crystal; case; functional; remark; result
(La, Y)-codoped ZrO2 in the antipolar Pbca structure (6.25% and 6.25% cation substitution, respectively, with compensating vacancies at 3.12% of O sites); stress-free, one quasi-random Zr28La2Y2O62 cell; r2SCAN+rVV10; -; unit-cell volume per cation site 34.81 Å^3
wurtzite Al0.67Sc0.33N alloyed with Ga at 8.33% of the cation sites; (0001) film at -3% biaxial strain, one quasi-random Al28Sc16Ga4N48 cell; r2SCAN+rVV10; -; "unit-cell volume per cation site 22.56 Å^3; c-to-a ratio 1.638; ū (cell-averaged internal parameter) 0.3790; half the trace of the in-plane stress tensor (tensile positive) -10.0 GPa"
La-doped rocksalt Al0.83Sc0.17N with 4.17% of the cation sites substituted; stress-free, one quasi-random Al38Sc8La2N48 cell; r2SCAN+rVV10; -; unit-cell volume per cation site 18.66 Å^3
wurtzite ZnS alloyed with Ca at 16.7% of the cation sites; stress-free, one quasi-random Zn40Ca8S48 cell; r2SCAN+rVV10; -; "unit-cell volume per cation site 41.66 Å^3; c-to-a ratio 1.599; ū (cell-averaged internal parameter) 0.3812"
polar Pca2₁ phase of Hf0.5Zr0.5O2 with 9.38 cat.% Ni and compensating vacancies on 4.69% of O sites; stress-free, one quasi-random Zr15Hf14Ni3O61 cell; r2SCAN+rVV10; -; "unit-cell volume per cation site 33.21 Å^3; average polar distortion amplitude per anion, measured from the fluorite positions 0.237 angstrom; N↑ − N↓ spin moment per cell, starting from parallel spins 6 Bohr magnetons"
tetragonal P42/nmc HfO2 with Sc substituting 3.12% of the cation sites and H substituting 1.56% of the anion sites; stress-free, one quasi-random Hf31ScO63H cell; r2SCAN+rVV10; -; unit-cell volume per cation site 32.89 Å^3
polar Pca2₁ phase of HfO2 with 6.25 cat.% Ti; (111) film at +3% biaxial strain, one quasi-random Hf30Ti2O64 cell, uniform polarization reversal with the polar and spacer layers swapping roles; r2SCAN+rVV10; -; "transition-state cell volume normalised by the number of cation sites 35.06 Å^3; calculated bandgap energy (at the transition state) 3.80 eV"
wurtzite Al0.67Sc0.33N with Be on 6.25% of the cation sites and compensating vacancies on 2.08% of the N sites; stress-free, one quasi-random Al29Sc16Be3N47 cell, lowest unconstrained path found for polarization reversal in 48 formula units; r2SCAN+rVV10; -; "transition-state cell volume normalised by the number of cation sites 22.98 Å^3; c/a at the transition state 1.511; calculated bandgap energy (at the transition state) 2.34 eV"
polar Pca2₁ phase of ZrO2 with 3.12 cat.% Mg and compensating vacancies on 1.56% of O sites; (001) film at -2% biaxial strain, one quasi-random Zr31MgO63 cell, uniform polarization reversal with the polar and spacer layers swapping roles; r2SCAN+rVV10; -; "transition-state cell volume normalised by the number of cation sites 32.98 Å^3; calculated bandgap energy (at the transition state) 4.21 eV"
Si-doped wurtzite Al0.75Sc0.25N with Si on 6.25% of cation sites and charge-compensating vacancies on 2.08% of cation sites; (0001) film at -2% biaxial strain, one quasi-random Al32Sc12Si3N48 cell; r2SCAN+rVV10; -; "unit-cell volume per cation site 21.82 Å^3; c-to-a ratio 1.615; ū (cell-averaged internal parameter) 0.3847; half the trace of the in-plane stress tensor (tensile positive) -7.6 GPa"
tetragonal P42/nmc HfO2 with La substituting 12.5% of the cation sites and F substituting 6.25% of the anion sites; stress-free, one quasi-random Hf28La4O60F4 cell; r2SCAN+rVV10; the tetragonal cell is distorted, and is tetragonal only on average; unit-cell volume per cation site 34.71 Å^3
wurtzite AlN alloyed with Y at 33.3% of the cation sites; (0001) film at +1% biaxial strain, one quasi-random Al32Y16N48 cell; r2SCAN+rVV10; -; "unit-cell volume per cation site 25.28 Å^3; c-to-a ratio 1.513; ū (cell-averaged internal parameter) 0.3981; half the trace of the in-plane stress tensor (tensile positive) 2.5 GPa"
wurtzite polymorph of ZnS; stress-free; r2SCAN+rVV10; -; "unit-cell volume per cation site 38.74 Å^3; c-to-a ratio 1.642; ū (cell-averaged internal parameter) 0.3740"
zinc-blende-type GaN alloyed with Zn and Ti at cation fractions of 4.17% and 4.17%, respectively; stress-free, one quasi-random Ga44Zn2Ti2N48 cell; r2SCAN+rVV10; -; unit-cell volume per cation site 22.75 Å^3
polar Pca2₁ phase of ZrO2 with 6.25 cat.% Sc and compensating vacancies on 1.56% of O sites; clamped to the polar phase's (001) plane at 0% biaxial strain, in its own lowest orientation, one quasi-random Zr30Sc2O63 cell; r2SCAN+rVV10; -; "unit-cell volume per cation site 33.89 Å^3; half the trace of the in-plane stress tensor (tensile positive) 0.0 GPa"
polar Pca2₁ phase of Hf0.5Zr0.5O2 with 6.25 cat.% Ce; (001) film at +2% biaxial strain, one quasi-random Hf15Zr15Ce2O64 cell, uniform polarization reversal through the tetragonal structure; r2SCAN+rVV10; the tetragonal structure is no minimum here, so the path may pass by others; "transition-state cell volume normalised by the number of cation sites 35.02 Å^3; calculated bandgap energy (at the transition state) 2.59 eV"
wurtzite AlN co-doped with Mg (16.7% of cation sites) and Ti (16.7% of cation sites); (0001) film at +1% biaxial strain, one quasi-random Al32Mg8Ti8N48 cell; r2SCAN+rVV10; -; "unit-cell volume per cation site 22.22 Å^3; c-to-a ratio 1.540; ū (cell-averaged internal parameter) 0.3910; half the trace of the in-plane stress tensor (tensile positive) 3.4 GPa"
polar o-phase of HfO2 (Pca2₁); (111) film at -1% biaxial strain; r2SCAN+rVV10; -; "unit-cell volume per cation site 32.71 Å^3; average polar distortion amplitude per anion, measured from the fluorite positions 0.294 angstrom; half the trace of the in-plane stress tensor (tensile positive) -4.3 GPa"
strontium-doped tetragonal Hf0.5Zr0.5O2 (space group P42/nmc) with Sr on 6.25% of its cation sites and compensating vacancies on 3.12% of its O sites; stress-free, one quasi-random Hf15Zr15Sr2O62 cell; r2SCAN+rVV10; the tetragonal cell is distorted, and is tetragonal only on average; unit-cell volume per cation site 33.80 Å^3
wurtzite GaN alloyed with In at 8.33% of the cation sites; stress-free, one quasi-random Ga44In4N48 cell; r2SCAN+rVV10; -; "unit-cell volume per cation site 23.23 Å^3; c-to-a ratio 1.627; ū (cell-averaged internal parameter) 0.3770"
polar orthorhombic HfO2 doped with 6.25% Sc (cation-site basis) with both compensating (1.56%) and uncompensated (3.12%) vacancies on the O sites; stress-free, one quasi-random Hf30Sc2O61 cell, uniform polarization reversal with oxygen crossing the cation planes, through Pbcm; r2SCAN+rVV10; -; "transition-state cell volume normalised by the number of cation sites 32.05 Å^3; calculated bandgap energy (at the transition state) 1.30 eV"
polar orthorhombic (Pca21) HfO2 with Ce on 6.25% of the cation sites; (111) film at -3% biaxial strain, one quasi-random Hf30Ce2O64 cell, uniform polarization reversal through the tetragonal structure; r2SCAN+rVV10; -; "transition-state cell volume normalised by the number of cation sites 33.35 Å^3; calculated bandgap energy (at the transition state) 2.63 eV"
strontium-doped ZrO2, antipolar orthorhombic phase (Pbca), 3.12% of cation sites doped, 1.56% of oxygen sites vacant as compensation; clamped to the polar phase's (001) plane at +2% biaxial strain, in its own lowest orientation, one quasi-random Zr31SrO63 cell; r2SCAN+rVV10; -; "unit-cell volume per cation site 34.57 Å^3; half the trace of the in-plane stress tensor (tensile positive) 5.9 GPa"
wurtzite GaN with Hf on 6.25% of the cation sites and compensating vacancies on 2.08% of the cation sites; stress-free, one quasi-random Ga44Hf3N48 cell, uniform polarization reversal through the layered hexagonal structure; r2SCAN+rVV10; -; "transition-state cell volume normalised by the number of cation sites 22.60 Å^3; c/a at the transition state 1.425; calculated bandgap energy (at the transition state) 1.80 eV"
polar Pca2₁ phase of ZrO2 with 3.12 cat.% Ba and compensating vacancies on 1.56% of O sites; (111) film at +1% biaxial strain, one quasi-random Zr31BaO63 cell; r2SCAN+rVV10; -; "unit-cell volume per cation site 34.59 Å^3; average polar distortion amplitude per anion, measured from the fluorite positions 0.280 angstrom; half the trace of the in-plane stress tensor (tensile positive) 3.0 GPa"
layered hexagonal (held flat) AlN with Lu on 16.7% of the cation sites; clamped to the wurtzite phase's (0001) plane at +1% biaxial strain, one quasi-random Al40Lu8N48 cell; r2SCAN+rVV10; -; "unit-cell volume per cation site 20.48 Å^3; c-to-a ratio 1.391; half the trace of the in-plane stress tensor (tensile positive) -21.9 GPa"
layered hexagonal polymorph of ZnO (kept unbuckled) with magnesium on 25% of all metal sites and every other basal plane left dopant-free; stress-free, Zn36Mg12O48 cell; r2SCAN+rVV10; -; "unit-cell volume per cation site 22.25 Å^3; c-to-a ratio 1.263"
tetragonal (P42/nmc) ZrO2 with Ce on 18.8% of the cation sites; stress-free, one quasi-random Zr26Ce6O64 cell; r2SCAN+rVV10; -; unit-cell volume per cation site 34.79 Å^3
cubic zinc-blende ZnO with 8.33% of the cations substituted by Sr; stress-free, one quasi-random Zn44Sr4O48 cell; r2SCAN+rVV10; -; unit-cell volume per cation site 24.43 Å^3
non-polar orthorhombic HfO2 (space group Pbcn) doped with 3.12 cat.% Te; stress-free, one quasi-random Hf31TeO64 cell; r2SCAN+rVV10; -; unit-cell volume per cation site 36.57 Å^3
polar Pca2₁ phase of HfO2 with 6.25 cat.% Ni and compensating vacancies on 3.12% of O sites; stress-free, one quasi-random Hf30Ni2O62 cell, uniform polarization reversal through the tetragonal structure; r2SCAN+rVV10; the tetragonal structure is distorted; "transition-state cell volume normalised by the number of cation sites 33.14 Å^3; calculated bandgap energy (at the transition state) 2.25 eV"
wurtzite GaN with Ca on 16.7% of the cation sites and Hf on 16.7% of the cation sites; (0001) film at +2% biaxial strain, one quasi-random Ga32Ca8Hf8N48 cell; r2SCAN+rVV10; -; "unit-cell volume per cation site 26.14 Å^3; c-to-a ratio 1.516; ū (cell-averaged internal parameter) 0.3948; half the trace of the in-plane stress tensor (tensile positive) 4.9 GPa"